Calculated properties

Q: What does r2SCAN+rVV10 give for V3Te2Se (space group Pmma)?
A: The mean atomic volume is 21.1 Å3/atom.

Q: What does r2SCAN+U give for CoGa$_{2}$TiO$_{6}$ (space group Pnnm)?
A: The magnetic moment is 0.00 Bohr magnetons per atom.

Task: estimate the r2SCAN result for K$_{2}$MgSiO$_{4}$ (space group C222$_{1}$).
Answer: E$_{form}$ -2.66 eV/atom

Q: What does r2SCAN give for tetragonal Heusler Pt$_{2}$MnGa?
A: The calculated band gap is 0.00 eV.